Simulation summary

crystal, space group, case, theory, result, lab value
BiSbTe3, R3m, -, hybrid DFT (HSE06), band gap of a free layer in HSE06 1.24 eV, -
monoclinic SnSe3, "P2_1/m, no. 11", -, QSGW with the vertex, band gap by QSGW with the vertex 0.41 eV; least direct gap by QSGW with the vertex 0.42 eV, -
CrB-type YSi, -, (111) face, DFT (r2SCAN), surface energy 1.16 J/m2, -
orthorhombic Y2Te3, "Fddd, no. 70", -, Slack's formula on r2SCAN's elastic constants, lattice thermal conductivity at 300 K by Slack's formula 2.4 W/(m K), -
cubic V3Mn4Al, "Im-3m, no. 229", "neutral Vac_Mn, at the Mn-rich extreme", DFT (r2SCAN), defect formation energy 2.57 eV, -
orthorhombic CaPdAs, "Pnma, no. 62", -, DFT (r2SCAN), density 6.22 g/cm³; energy above competing phases 13 meV/atom; cohesive energy 4.06 eV/atom; states at Fermi level 0.47 per eV per atom, -
Na2Ti2As2O, I4/mmm, -, DFT (r2SCAN), largest atomic moment 0.49 μB; magnetisation 0.00 T; lead of parallel spins over the best other order -20 meV per magnetic atom, -
orthorhombic HfPtZn, "Cmcm, no. 63", (001) face, DFT (PBEsol), work function 4.28 eV, -
monoclinic MgTeO4, "P2/c, no. 13", -, "the study of doping limits (r2SCAN, against HSE06's band edges)", p-type doping limit above the valence-band top 1.34 eV, -
Ti2NbBi, P4/mmm, -, DFT (PBEsol), density 8.96 g/cm³; energy above competing phases -14 meV/atom; states at Fermi level 0.77 per eV per atom, -
cubic LiCo2S4, "Fd-3m, no. 227", -, DFT (r2SCAN), volume 15.6 Å³/atom, -
cubic Li2AuGe, "F-43m, no. 216", (331) face, r2SCAN+rVV10, surface energy 0.95 J/m2, -
monoclinic Ag2In2TeS3, "C2, no. 5", -, hybrid DFT (HSE06), calculated least direct gap 1.30 eV; calculated band gap with spin-orbit coupling 1.25 eV, -
tetragonal Zr5Ge4, "P4_12_12, no. 92", -, DFT (r2SCAN), elongation of the equilibrium shape 1.07; flatness of the equilibrium shape 1; share of the equilibrium shape on its main form of face 40 %; mean surface energy of the equilibrium shape 1.715 J/m²; formation energy of a 5 nm particle -0.663 eV per atom; sphericity of the equilibrium shape 0.96, -
orthorhombic Y3Ir3Al, "Cmcm, no. 63", (010) face, DFT (r2SCAN), surface energy 1.43 J/m2, -
Ge3N4, P31c, -, hybrid DFT (HSE06), calculated least direct gap 3.88 eV; calculated band gap with spin-orbit coupling 3.83 eV; density 5.25 g/cm³; energy above competing phases -87 meV/atom, density = 5.25 g/cm³ (α)
rhombohedral CaNiF6, "R-3, no. 148", -, DFT (r2SCAN), energy of formation -2.69 eV/atom, -
Y4CdS2, Cmcm, (130) surface, r2SCAN+rVV10, surface energy 1.03 J/m2, -
hexagonal CaZnOS, "P6_3mc, no. 186", -, DFT (r2SCAN), density 3.70 g/cm³; energy above competing phases 8 meV/atom; cohesive energy 4.42 eV/atom, "density = 3.66 g/cm³ (hexagonal, calculated from lattice parameters)"
NaSr4B3N6, Im-3m, -, DFT (r2SCAN), shear modulus 44 GPa; Young's modulus 111 GPa, -
Ge3AsP2, C2/m, -, hybrid DFT (HSE06), calculated band gap 0.93 eV, -
γ-Ba4Ta2O9, "P6_3/m, no. 176", -, "HSE06 (on a learned potential's structures, which DFT didn't relax again where its forces were small, with any size correction from that potential's own relaxations, and in HSE06's lattice)", "migration barrier for interstitial Cu along the easiest path, by HSE06 1.579 eV", -
triclinic Zr3Mn2Ni4, "P-1, no. 2", (100) face, DFT (r2SCAN), surface energy 2.08 J/m2, -
tetragonal Ti2SiAs3, "P-4m2, no. 115", (112) face, DFT (r2SCAN), work function 4.63 eV, -
trigonal Ba3SrNb2O9, "P-3m1, no. 164", -, "derived from HSE06, and from the study of self-trapping (r2SCAN, with the carrier's self-interaction removed), with any spin-orbit correction", "calculated band gap, with any spin-orbit shift, less the depth of the self-trapped electron's level 3.51 eV", -
tetragonal K2PtIn, "P4/nmm, no. 129", -, DFT (r2SCAN), bulk modulus 15 GPa, -
tetragonal NiGaAlO4, "P4_122, no. 91", (110) face, DFT (r2SCAN), ionization energy 5.15 eV, -
stannite Cu2ZnSiTe4, -, neutral V_Te, hybrid DFT (HSE06), change of the net moment by a vacancy 0.00 μB, -
BeCr2O4, Pnma, -, r2SCAN+U, density 4.63 g/cm³; energy above competing phases -15 meV/atom, density = 4420 kg/m³
tetragonal In2BiSe, "I4_1/amd, no. 141", neutral V_In, r2SCAN+rVV10, change of the net moment by a vacancy 0.00 μB, -
orthorhombic Ho8Cu8AuPb7, "Fmm2, no. 42", -, DFT (r2SCAN), volume 21.8 Å³/atom, -
rhombohedral TcCo2Ga4, "R-3m, no. 166", (01-15) face, DFT (r2SCAN), adsorption energy of whole CH4 in r2SCAN -0.09 eV, -